With PBEsol ΔSCF on r²SCAN+rVV10 geometries, we obtain for an S atom (in C2H5S; bonded to C, and to Al of the surface; accepting 2 H bonds from O) of reacted EtSH (split into C2H5S (on Al) and H (on O)) on α-Al2O3 with a hydroxylated (1-102) facet carrying terminal OH at 4.1 nm⁻² and bridged OH at 4.1 nm⁻² (surface coverage 0.82 nm⁻²) (remark: its lab check passed, but had no case like this; other products may be lower) a core-level S 2p3/2 binding energy (from the vacuum level of the adsorbate-free surface, calibrated to one measured line) of 166.88 eV.

With r²SCAN+rVV10//rev-vdW-DF2, we obtain for Si3H8 on the Si-terminated (111) surface of NiSi2 precovered with 15.6 Ni/nm² (simulation cell of 1.15 nm² in the surface plane) (remark: the same calculation in rev-vdW-DF2 missed its lab check on clean surfaces; an adsorbate has partly split; it may split as it lands; it binds differently on the clean surface) a change in adsorption energy from the clean surface (positive if weaker) of -3.40 eV.

With r2SCAN meta-GGA, we obtain for polar orthorhombic (Pca21) HfO2 with Mg on 3.12% of the cation sites and Ta on 6.25% of the cation sites (no applied stress, one quasirandom Hf29Ta2MgO64 supercell, single-domain homogeneous reversal by way of the T phase (P4_2/nmc)) (remark: the same calculation in r2SCAN+rVV10 missed its lab check; real films switch at far lower fields) an intrinsic coercive field from the path's steepest slope (forward) of 15.9 MV/cm and an intrinsic coercive field from the path's steepest slope (backward) of 16.7 MV/cm.

Calculations on an O atom (bonded to 2 In, 1 Ga and 1 Zn at 1.96 to 2.24 Å) in amorphous In-Ga-Zn oxide (In:Ga:Zn = 2:3:1) (defect-free, quenched sample 4) with LAK on r²SCAN geometries (remark: such values missed their lab check; a learned potential made the glass) yield a quadrupole coupling C_Q of ¹⁷O of 2.88 MHz.

With ωB97M-V//ωB97X-D3(BJ), we obtain for the gas-phase dissociation TaCl4(Me-amd)⁻ → TaCl3(Me-amd)⁻ + Cl (Me-amd: N,N'-dimethylacetamidinato) (remark: not checked against measurements; a ground state's spin is unsure; spin-contaminated) a dissociation energy at 0 K of 4.70 eV.

Calculations on Os_{i} migration in molybdenum monocarbide (space group P-6m2, No. 187) with r2SCAN meta-GGA yield a Bader charge of Os (in the lowest state) of 0.42 e, a magnetic moment of Os (in the lowest state) of 0 μB, a relaxation volume (in the lowest state) of 18.3 Å³, a shortest Os-C distance (in the lowest state) of 2.02 Å and a shortest Os-Mo distance (in the lowest state) of 2.33 Å.

With r2SCAN meta-GGA, we obtain for Ti on one Ru site paired with F displaced from the center of a second, vacant Ru site in ruthenium (space group P63/mmc, No. 194) (96-site supercell, pair separation 3.44 Å, lattice-site separation 3.79 Å, 2 common host neighbors, F coordinated by 3 Ru) a shortest F-Ru distance of 2.15 Å and a displacement of F off the lattice site of 0.72 Å.

With r²SCAN+rVV10 on rescaled r²SCAN geometries, we obtain for an iodine interstitial defect in tantalum nitride (space group P-62m, No. 189) (another low site, I takes a site of N and pushes that atom out, I next to 5 Ta and 5 N, host Ta/N displaced off the lattice sites, 0.41 Å from the nearest ideal N site) (remark: not checked against measurements; the small cell strains the interstitial, raising its energy) a relative energy (above r2SCAN's most stable site, which has I next to 5 Ta and 5 N, host Ta/N displaced off the lattice sites; without zero-point energy) of 0.03 eV.